Crystal  Symmetry  Functional  Result  expt.
SnSe  Pm3̄m  HSE06  calculated band gap 0.0 eV  SnSe (phase not stated): band gap = 0.9 eV (indirect, bulk)
SbP6Se3  P1  r2SCAN+D4  density 3.38 g/cm³; energy above competing phases 55 meV/atom  -
SrB₆O₄N₄  C2  r2SCAN  shear modulus 49 GPa; Young's modulus 125 GPa  -
MnCrTeO6  Pc  r2SCAN+U  largest atomic moment 3.31 μB; magnetisation 0.12 T; lead of parallel spins over the best other order -5 meV per magnetic atom  -
defect chalcopyrite In₂ZnTe₄  -  HSEsol  calculated least direct gap 1.71 eV; calculated band gap with spin-orbit coupling 1.39 eV; density 5.82 g/cm³; energy above competing phases -17 meV/atom  smallest direct gap = 1.87 eV (reflectivity), band gap = 1.4 eV (indirect, photoconductivity), density = 5.8 g/cm³
Cs2Cd7Te8  P1  r2SCAN+rVV10  net moment 0.0 μB per atom  -
TcNiLa₂O₆  P6₃/mmc  r2SCAN+rVV10  volume 13 Å³ per atom  -
La2(CN2)NCl  Cmmm  r2SCAN+rVV10  energy of formation -1.6 eV per atom  -